Calculations on Cs2AuPbF6 (Fm-3m) with r²SCAN (remark: without LO-TO splitting) yield a highest optical phonon frequency at Γ of 328 cm^-1.
Calculations on OsN2 (Pnnm) with HSE06 (remark: without LO-TO splitting) yield a highest optical phonon frequency at Γ of 964 cm^-1.
With r²SCAN+D3(BJ)-ATM, we obtain for Ca2ThS4 (Cmmm) (remark: without LO-TO splitting) a highest optical phonon frequency at Γ of 288 cm^-1.
Calculations on TaRhNi4 (F-43m) with PBEsol (remark: without LO-TO splitting) yield a highest optical phonon frequency at Γ of 441 cm^-1.
Calculations on antiperovskite Sc3InN (ε_[110] = -1.2%, uniaxial) with PBEsol (remark: without LO-TO splitting) yield a highest optical phonon frequency at Γ of 502 cm^-1.
Calculations on Y2Pd2Ge (Immm) with MACE-MPA-0 (machine-learned potential) (remark: without LO-TO splitting) yield a highest optical phonon frequency at Γ of 189 cm^-1.
With r²SCAN, we obtain for InGa2AlSb4 (Pmm2) (remark: without LO-TO splitting) a highest optical phonon frequency at Γ of 325 cm^-1.
Calculations on NbMnFeSn (F-43m) with HSE06 (remark: without LO-TO splitting) yield a highest optical phonon frequency at Γ of 296 cm^-1.